DFT results

| crystal | system | functional | remark | result |
|---|---|---|---|---|
| GaN | Sc_{Ga}-Zn_{Ga}, 0 charge state, S = 1/2, symmetry close to Cs | PBEsol on HSE06 geometries | - | combined contribution of all gallium atoms to the net spin magnetisation 0.00 electrons; combined contribution of all nitrogen atoms to the net spin magnetisation 0.95 electrons; combined contribution of all scandium atoms to the net spin magnetisation 0.01 electrons; combined contribution of all zinc atoms to the net spin magnetisation 0.04 electrons |
| monoclinic Ga2O3 | Hf_{Ga}-O_{i}, q = 0, S = 1/2, 6-fold coordinated Ga site with a mean O–Ga distance of 2.00 Å, approximate C1 symmetry | HSE06 | this charge is never the stable one | combined contribution of all gallium atoms to the net spin magnetisation -0.02 electrons; combined contribution of all hafnium atoms to the net spin magnetisation -0.01 electrons; combined contribution of all oxygen atoms to the net spin magnetisation 1.03 electrons |